First-principles data

AuScS$_2$ [No. 166], temperature: 600, bands: hse06, carriers: holes, doping: 19 by perturbation theory (r2SCAN) → electronic permittivity, as AMSET was given it 7.2
KInSiTe$_4$ [No. 23], temperature: 900, bands: hse06, carriers: electrons, doping: 19 by perturbation theory (r2SCAN) → electronic permittivity, as AMSET was given it 5.9